DFT results

compound  system  functional  remark  Sb 3d binding energy measured from the amorphous Si$_3$N$_4$ valence-band maximum minus that of gaseous SbH$_3$ measured from the vacuum level [eV]
Si$_3$N$_4$ capped with SiO$_2$  added Sb atom (bonded to 3 N at 2.06 to 2.18 Å; 6.6 Å into the amorphous Si3N4 from the interface) at a Si dangling bond (backed by three N) with Sb in place of the Si (charge 0; 6.6 Å into the amorphous Si3N4 from the interface) in a stack  r²SCAN ΔSCF on HSE06 geometries  atoms' shifts narrowly missed their lab check; one small model of the interface  -6.89